Computed values

According to PBEsol on r2SCAN+rVV10 geometries, a shorted capacitor of polar (Pca21) HfO2 (001) between W(110) electrodes (8 cation planes thick, bcc W strained to fit the film, abrupt single-domain model, polarization counted from cubic fluorite, with 1 O added for each outermost cation at its top interface, at the top electrode) (remark: the same calculation in r2SCAN+rVV10 missed its lab check; includes any change in the interface's bonding) has a Φn(P away from electrode) − Φn(P toward electrode) of 0.27 eV. At the r2SCAN-D4//ωB97X-D3(BJ) level, the gas-phase oxidative addition MoHCp(CO)2 + CH3CH2I → MoH(C2H5)CpI(CO)2 (remark: the same calculation in ωB97M-V missed its lab check on transition metals' reaction enthalpies) shows an enthalpy of reaction at 298 K of -133.7 kJ mol⁻¹. At the HISS level, oxygen vacancy (V_O) close to the interface between amorphous Y2O3 and amorphous SiO2 (layer: amorphous Y2O3, distance from interface 1: 4.3 Å, bonded atoms: 3 Y) (remark: one site in one model; a lower structure may be missing; the same calculation in HSE06 missed its lab check) shows a +2/+1 CTL referenced to the VBM of amorphous Y2O3 of 4.26 eV. According to transition-state theory on rev-vdW-DF2 on r2SCAN+rVV10 geometries, one triplet O2 molecule in HfO2 in the amorphous state (remark: not checked against measurements; a learned potential made the glass; the search can miss sites where the gas takes an electron or reacts; for the intact gas, which may also react with the glass; may be too low, as a cell with no path isn't counted; uncertain by an order of magnitude or more; a real film may be far more permeable; in some cells the gas only turns or shifts at the saddle, or the gas is partly an ion, which semilocal DFT favours, or some of the gas's spin passes to the glass, or a lower path may be missing, or the top is approximate, as no saddle converged) has a base-10 logarithm of the dilute-gas permeability P in mol/(m s Pa) at 25 °C, median across 4 cells of -73.9, a base-10 logarithm of the dilute-gas permeability P in mol/(m s Pa) at 200 °C, median across 4 cells of -52.4 and a base-10 logarithm of the dilute-gas permeability P in mol/(m s Pa) at 400 °C, median across 4 cells of -41.5. According to DD-PBE0 on HSE06 geometries, Pt on Sn's site in rutile SnO2 (P42/mnm) (charge +1, spin 1/2, about D2h symmetry, nucleus: Pt with 6 O at 1.94 to 2.00 Å, part of the defect and with the most spin) (remark: transition-metal guests' couplings missed their lab check; the orbital term is left out, and may be large) has an axial component (A∥ − A_iso)/2 of the ¹⁹⁵Pt hyperfine tensor of -203 MHz. According to r2SCAN-D4/SMD//B3LYP-D4, the aqueous cleavage of the Si-O bond of Si(CH3)(OH)2-OSiH3 (a cluster model of a low-k organosilicate) by acid hydrolysis with H3O⁺ (6 further explicit waters, etchant at 1 mol/L, associative path) (remark: this method missed its lab check; the change with temperature is unreliable; probably too high, as the hydronium must stay beside the bond) has a per-bond log10 TST rate (rate in s⁻¹) for 1 M etchant at T = 80 °C of 0.1 and a per-bond log10 TST rate (rate in s⁻¹) for 1 M etchant at T = 160 °C of 0.8. At the rev-vdW-DF2//r2SCAN+rVV10 level, the reaction Ag(DME)* + Cl* → Ag vacancy + AgCl(DME)(g) (DME = 1,2-dimethoxyethane) at a top Ag atom (originally bonded to 4 Cl) on AgCl(100) (1.81 nm² cell) (remark: not checked against measurements; the whole slab distorted, so it may not be the real surface) shows a desorption energy (E_des) of the etch product of 1.98 eV. At the r2SCAN ΔSCF on r2SCAN+rVV10 geometries level, an O atom (in C9H21O3Ti; bonded to C and Ti, and to In of the surface; one of 2 alike) of the adsorbed product of the step O-H* + Ti(OiPr)4 → O-Ti(OiPr)3* + iPrOH on hydroxylated bixbyite In2O3(111), with 3.4 bridging OH per nm² (coverage 0.56 per nm²) (remark: not checked against measurements; the product may have lower forms) shows a core-electron binding-energy shift of O 1s relative to O bonded to C and Ti in Ti(OiPr)4 vapour of -0.51 eV, an initial-state part of the O 1s shift (relative to O bonded to C and Ti in gaseous Ti(OiPr)4) of 0.53 eV and a final-state (screening) part of the O 1s shift (relative to O bonded to C and Ti in gaseous Ti(OiPr)4) of -1.04 eV. At the r2SCAN+rVV10 level, the band of the torsion of OH bonded to Mo (mixed with the motion of the slab's own bonds; one mode per cell) at the reacting site after the step O-MoCl4* + H2O → O-MoCl3(OH)* + HCl (earlier: MoCl5 binds at O-H and loses Cl as HCl) on α-cristobalite SiO2(101) with 4.9 single silanols per nm² (1.6 nm² cell) (remark: the product may have lower forms; less sure, as it couples to atoms that were held) shows a contribution of the assigned motion to the band of 65 %. At the r2SCAN ΔSCF level, a hydroxyl's O at an O vacancy holding two H (charge +2) in amorphous 1:1:4 indium-gallium-zinc oxide (remark: a learned potential made the glass; some sites aren't minima in HSE06) shows a 1σ of the O 1s CLS (N = 6 sites) of 0.46 eV. At the r2SCAN on HSE06 geometries level, a fluorine–phosphorus defect pair (F_O–P_Si) in zircon-type hafnium silicate (charge -1, spin 1/2, about C1 symmetry, nucleus: F with 2 Hf at 2.06 to 2.21 Å and 1 O at 2.36 Å, part of the defect, 2.65 Å from the atom with the most spin) (remark: this charge is never the stable one; in a test radical the isotropic part was over 25% off the all-electron value) shows a Fermi contact hyperfine constant for ¹⁹F of 200 MHz and an axial component b of the fluorine-19 hyperfine interaction (A∥ = a_iso + 2b) of 19.5 MHz. According to HSE06 + one-dimensional multiphonon theory, vanadium (V, which isn't a vacancy) on Si's site next to a vacancy of C in 4H-SiC (P63mc) (on the hexagonal site of C and the hexagonal site of Si, net spin 1 μB at charge 0 and 0 μB at charge -1) (remark: the spin is unsure; a lower electronic state was found; the carrier changes its orbital on the way; from an extrapolated curve; other routes probably dominate; such values missed their lab check badly, and real capture can be far faster) has a σp(T = 300 K) for direct multiphonon capture of a hole at a defect of charge -1 of 1.6e-18 cm², a σp(T = 150 K) for direct multiphonon capture of a hole at a defect of charge -1 of 1.2e-18 cm², a σp(T = 450 K) for direct multiphonon capture of a hole at a defect of charge -1 of 3.6e-18 cm², a nonradiative hole capture coefficient at room temperature, direct multiphonon emission, for a centre initially in charge state -1 of 1.5e-11 cm³/s and an activation energy of the hole capture cross section near 300 K for charge state -1 of 0.04 eV.